Calculated properties

Crystal  Case  Functional  Remark  Result
free-standing ZrO2 slab (parent phase: polar orthorhombic Pca21, orientation: (101), cation layers: 4)  P_s along c, 1×2 surface mesh, O²⁻ added to and removed from the positive and negative faces respectively, 1 each per 74 Å² cell  one-shot HSE06 on r²SCAN+rVV10 orbitals and geometries  not checked against measurements; it may have no barrier to the lower form; only metastable; the k-mesh can miss a band edge  IP of the P+ surface 6.89 eV; ionization energy of the negative polar surface 6.93 eV; electron affinity (EA) on the face with positive polarisation charge 2.34 eV; depth of the conduction band minimum below the vacuum level of the negative polar face 2.37 eV; calculated band gap (counting any surface states) 4.6 eV
free-standing HfO2 slab (parent phase: polar orthorhombic Pca21, orientation: (110), cation layers: 8)  polar c axis, coverage of 2 H2O per 36 Å² on each face  one-shot HSE06 on r²SCAN+rVV10 orbitals and geometries  this method missed its lab check; sensitive to the arrangement of H; the k-mesh can miss a band edge  ionization energy (IE) from the bulk VBM to the mean vacuum level of the two faces 7.52 eV